Simulation summary

r2SCAN meta-GGA gives Nb5Si3 on Si(001) an interfacial energy γ of 1.57 J m-2.
r2SCAN meta-GGA gives the W/Ge(001) interface an interfacial energy γ of 1.73 J m-2.
r2SCAN meta-GGA predicts that the Sn/ZnSe(110) interface has an interfacial energy γ of 0.551 J m-2.
r2SCAN meta-GGA predicts that the V3Si/SiGe(110) interface has an interfacial energy γ of 0.868 J m-2.
r2SCAN meta-GGA predicts that the Ni3Si/SiGe(110) interface has an interfacial energy γ of 0.958 J m-2.
r2SCAN meta-GGA predicts that the Ta/CdZnTe2(110) interface has an interfacial energy γ of 0.938 J m-2.
r2SCAN meta-GGA predicts that the TiN/Cd2SeTe(110) interface has an interfacial energy γ of 1.63 J m-2.
r2SCAN meta-GGA gives the LaSi2/InAs(001) interface an interfacial energy γ of -0.597 J m-2.
r2SCAN meta-GGA predicts that the NiSi2/GaAs(110) interface has an interfacial energy γ of 0.930 J m-2.
r2SCAN meta-GGA predicts that Ni3Si on Ge(001) has an interfacial energy γ of 1.03 J m-2.
r2SCAN meta-GGA predicts that the Ni2Ge/Si(110) interface has an interfacial energy γ of 0.103 J m-2.
r2SCAN meta-GGA predicts that the Pd/BP(001) interface has an interfacial energy γ of -0.347 J m-2.
r2SCAN meta-GGA predicts that Ni2Si on GaSb(001) has an interfacial energy γ of 1.18 J m-2.
r2SCAN meta-GGA predicts that the Y/Si(110) interface has an interfacial energy γ of -2.94 J m-2.
r2SCAN meta-GGA predicts that the NiGe/AlGaAs2(001) interface has an interfacial energy γ of 1.22 J m-2.
r2SCAN meta-GGA gives the Sr/GaAs(110) interface an interfacial energy γ of -2.38 J m-2.
r2SCAN meta-GGA gives the Cr/CdZnTe2(110) interface an interfacial energy γ of 1.93 J m-2.
r2SCAN meta-GGA predicts that YSb on GaSb(110) has an interfacial energy γ of 0.628 J m-2.
r2SCAN meta-GGA gives the IrSi/Si(110) interface an interfacial energy γ of 1.16 J m-2.
r2SCAN meta-GGA gives the Dy/CdTe(001) interface an interfacial energy γ of -1.86 J m-2.
r2SCAN meta-GGA gives K on Ge(110) an interfacial energy γ of 0.168 J m-2.
r2SCAN meta-GGA gives the Sr/CdS(10-10) interface an interfacial energy γ of -4.35 J m-2.
r2SCAN meta-GGA gives the Rh2Ge/Si(001) interface an interfacial energy γ of -0.627 J m-2.
r2SCAN meta-GGA gives the TiSi2/CdSe(0001) interface an interfacial energy γ of 0.719 J m-2.